amorphous Zr–Nb (78 at.% Zr and 22 at.% Nb); DFT-r2SCAN (remark: a learned potential made the glass; this method failed its lab check); total thermal conductivity (100 K): 2.26 W/(m K); total thermal conductivity (150 K): 3.21 W/(m K); total thermal conductivity (200 K): 4.14 W/(m K); total thermal conductivity (250 K): 5.06 W/(m K); total thermal conductivity (400 K): 7.87 W/(m K); total thermal conductivity (500 K): 9.76 W/(m K)